{"compound": "HfZrN2", "space_group": "P-6m2, no. 187", "system": "+1.5% (0001) biaxial strain", "method": "PBE", "electronic density of states near the Fermi level (within about 0.4 eV) [states/eV per atom]": 0.249, "elastic strain energy [meV/atom]": 9.577, "mean biaxial stress (tension positive) [GPa]": 8.486}
{"compound": "Mg3S2Se", "space_group": "P3m1, no. 156", "method": "HSE06", "calculated lowest direct bandgap [eV]": 3.761}